Computed values

r2SCAN+rVV10 run on antifluorite Na₂Te(111) covered by hexagonal Ni₃N(0001) (remark: this method failed a lab check: work of separation) finished: work of separation = 0.896 J/m²
r2SCAN+rVV10 run on C2/m MgV2O6(10-1) on P4/nbm BaAl2Te4(100) finished: work of separation = 0.342 J/m², shortest distance across = 2.74 Å, interface dipole = -0.503 eV